Calculated properties

YGeS (P4/nmm), (100) surface, 11.2 Å film
functional: r2SCAN+D3(BJ)
theoretical Eg: 0.0 eV

YPd8Cu4 (C2/m), neutral Cu vacancy, 26-atom cell, from the pure elements
functional: DFT (PBEsol)
E_form: 1.4 eV

Ga3Al2As3Sb2 (Cm)
functional: hybrid DFT (HSE06)
a-axis lattice constant: 13.74 Å
cell length b: 4.154 Å
lattice parameter c: 10.17 Å
mass density: 4.812 g cm⁻³
avg. NN distance rNN: 2.502 Å
angle β between the conventional lattice vectors a and c: 119.6 °

InGa4PAs4 (Imm2), (0 1 0) slab, 6.0 Å slab
functional: PBEsol+D3
ionisation energy: 4.9 eV

CaTlSbCl6 (P312), neutral Cl vacancy, 27-atom cell
functional: hybrid DFT (HSE06)
theoretical widest band gap in the vicinity of the Fermi level: 1.874 eV
theoretical E_gap (HOMO-LUMO): 1.874 eV
total spin moment ms of the cell: 1 μB
largest local magnetic moment (spin contribution): 0.566 μB

Y2ScInN4 (Pmm2)
functional: DFT (PBEsol)
enthalpy of formation: -1.3 eV atom⁻¹

Mg2Cd3ZnSe6 (Cm), neutral magnesium vacancy defect (site 2 of 2), calculated in a cell of 36 atoms
functional: DFT (r2SCAN)
remark: doubtful: the moment doesn't fit the electron count, so bands are partly filled on this k-mesh
total spin moment ms of the cell: 1.496 μB
largest local magnetic moment (spin contribution): 0.207 μB

VTiCN (R3m), oxygen at the nitrogen position (next to 6 Ti), substituted fraction x = 1/8
functional: optPBE-vdW
remark: doubtful: it includes the strain energy of another functional's geometry
substitution energy E_sub: -1.9 eV